{"formula": "low-density amorphous structure of InGaZnO4 at 4.75 grams per cubic centimetre", "case": "O atom (bonded to 2 In and 2 Zn; 2.46 Å from the defect) at an O vacancy holding two H (charge 0; as two H on metals; the missing O was bonded to 1 In and 3 Zn; nearest metals Zn at 1.9 Å, In at 2.0 Å, Zn at 2.1 Å, Zn at 2.9 Å and Zn at 3.1 Å)", "xc": "DFT (r2SCAN)", "remark": "such values missed their lab check; a learned potential made the glass", "oxygen-17 quadrupolar coupling C_Q [MHz]": -2.17, "quadrupole asymmetry parameter η": 0.47}